Ga3Al2P4As (space group Cm), (010) surface, 3.9 Å film
functional: DFT (PBE)
ionization potential: 5.56 eV

Li5TiP3 (space group P-1, #2), neutral lithium self-interstitial, 36-atom cell
functional: DFT (LDA)
remark: doubtful: the moment doesn't fit the electron count, so bands are partly filled on this k-mesh
net spin moment of the cell: 0.574 μB
largest spin moment on one atom: 0.099 μB